Computed values

crystal; space group; system; theory; remark; result
nickel tetrafluoride; P-1, no. 2; oxygen incorporated on the fluorine sublattice (O_F) (3-fold site), 1 out of 28; HSE06; -; "calculated gap between filled and empty levels 2.879 eV; net spin moment of the cell 15 μB; largest spin moment on one atom 1.839 μB"
alpha-GeSe; Pnma; Nb substituting for Ge, 12.5% Nb; HSE06; -; calculated gap between filled and empty levels 0.000 eV
SbTeSe; C2/m, no. 12; lead incorporated on the antimony sublattice (Pb_Sb), 1 out of 12; LDA; -; calculated gap between filled and empty levels 0.000 eV
SnGe5Si8; Cm, no. 8; neutral tin on the germanium site (Sn_Ge) (next to 1 Ge, 1 Si and 2 Sn), 28-atom supercell; r2SCAN; -; calculated gap between filled and empty levels 0.112 eV
ordered Sn0.0625Ge0.9375; Amm2, no. 38; neutral vacant germanium site (Va_Ge) (site 4 of 11), 32-atom supercell; HSE06; -; calculated gap between filled and empty levels 0.000 eV
CaTiGeO5; C2/c; Bi substituting for Ge, 1 in 4; PBE0; -; "calculated gap between filled and empty levels 2.151 eV; net spin moment of the cell 1 μB; largest spin moment on one atom 0.311 μB"
MgMn5O8; I-4m2, no. 119; rhenium incorporated on the manganese sublattice (Re_Mn) (site 1 of 2), 1 out of 10; LDA; "not the ground state; doubtful: the moment doesn't fit the electron count, so bands are partly filled on this k-mesh"; calculated gap between filled and empty levels 0.000 eV
KMg2Cd2As3; R-3m; -; PBEsol; -; calculated gap between filled and empty levels 0.133 eV